When a single Bi atom adsorbed on clean TaC(100) (no reaction with the surface) is calculated with r2SCAN+rVV10 (remark: this method missed its lab check), the binding energy against the free atom (positive if bound) is 2.92 eV.
When one Zn adatom on a Si(111) surface whose top Si atoms each carry one CH$_{3}$ (no reaction with the surface) is calculated with HSE06+D3(BJ)//r2SCAN+rVV10 (remark: the same calculation in r2SCAN+rVV10 missed its lab check), the binding energy against the free atom (positive if bound) is 0.19 eV.
We ran DFT-PBEsol on a single Nb adatom on θ-TaN(0001), with a full layer of NH in the places of the next N (no reaction with the surface) (remark: the same calculation in r2SCAN+rVV10 missed its lab check; rests on an intact structure that is metastable against reacting with the surface; the program warned about an electronic state; an idealized termination) and found that its binding energy against the free atom (positive if bound) is 5.90 eV.
We ran DFT-PBEsol on a single Re adatom on α-cristobalite SiO$_{2}$(101) with 4.9 F per nm² (no reaction with the surface) (remark: the same calculation in r2SCAN+rVV10 missed its lab check; rests on an intact structure that is metastable against reacting with the surface) and found that its binding energy against the free atom (positive if bound) is 0.06 eV.